Computed values

1. F6LiNaW (space group C2/c, no. 15): r2SCAN+U net magnetization 0.22 Bohr magnetons per atom